{"compound": "TiNbCo3Al3", "space_group": "Pmm2", "method": "BLYP", "remark": "doubtful: it includes the strain energy of another functional's geometry", "formation energy [eV/atom]": -0.22}
{"compound": "NbTaGe", "space_group": "P4/nmm", "method": "r²SCAN", "589 nm reflectivity [%]": 49.07, "index of refraction at 589 nm": 3.926, "index of refraction at 193 nm": 2.174, "k at 193 nm": 2.050}
{"compound": "Co3PtCu", "space_group": "R3m", "system": "at 10 GPa", "method": "mTASK", "net spin moment [μB per atom]": 1.22}
{"compound": "Sr4Sn3O10", "space_group": "I4/mmm", "method": "MACE-MPA-0 (machine-learned potential)", "lowest zone-center optical phonon frequency (negative if imaginary) [1/cm]": 45.90}
{"compound": "ordered Sn0.5Ge0.5P", "space_group": "I-42d", "method": "SevenNet-l3i5 (machine-learned potential)", "remark": "doubtful: it relaxed to a cell whose proportions differ from the given one's by over 8%; without LO-TO splitting", "top zone-centre optical mode [1/cm]": 325}
{"compound": "NbVTi4Si2C8", "space_group": "Pm", "method": "PET-OMat-S (machine-learned potential)", "formation energy [eV/atom]": -0.06}
{"compound": "Ta3MoSe6Te2", "space_group": "Pmm2", "method": "rev-vdW-DF2", "mean density of states in a window of roughly ±0.4 eV centred on E_F [states/eV per atom]": 0.656}
{"compound": "PbO2", "space_group": "I41/amd", "experimental value": "PbO2 (β, P42/mnm): optical gap = 1.7 eV", "method": "HSE06", "calculated band-gap energy [eV]": 0.77}